{"formula": "F2OSSm2", "sg": "P63/m", "xc": "DFT-r2SCAN", "enthalpy of formation [eV/atom]": -3.78}
{"formula": "B4GdIr4", "sg": "P42/n", "xc": "DFT-r2SCAN", "enthalpy of formation [eV/atom]": -0.62}
{"formula": "BrInPb3S3", "sg": "P3m1", "xc": "r²SCAN+rVV10", "enthalpy of formation [eV/atom]": -0.66}
{"formula": "CsCu2S2", "sg": "I4/mmm", "xc": "r²SCAN+rVV10", "enthalpy of formation [eV/atom]": -0.73}
{"formula": "Tb2Tl3Zn", "sg": "P3m1", "xc": "DFT-r2SCAN", "enthalpy of formation [eV/atom]": -0.35}
{"formula": "O6PaPoY", "sg": "Cmcm", "xc": "DFT-r2SCAN", "enthalpy of formation [eV/atom]": -3.02}
{"formula": "BiCaLi", "sg": "Pnma", "xc": "DFT-r2SCAN", "enthalpy of formation [eV/atom]": -0.97}
{"formula": "In8MgSr", "sg": "P4/m", "xc": "DFT-r2SCAN", "enthalpy of formation [eV/atom]": -0.17}
{"formula": "La3ThPt3", "sg": "R-3c", "xc": "DFT-r2SCAN", "enthalpy of formation [eV/atom]": -1.13}
{"formula": "AcLuS3", "sg": "Pnma", "xc": "DFT-PBEsol", "enthalpy of formation [eV/atom]": -2.18}
{"formula": "HSTl", "sg": "Pnma", "xc": "vdW-DF-cx", "enthalpy of formation [eV/atom]": -0.23}
{"formula": "AsIrLa2", "sg": "R-3m", "xc": "r²SCAN+rVV10", "enthalpy of formation [eV/atom]": -1.14}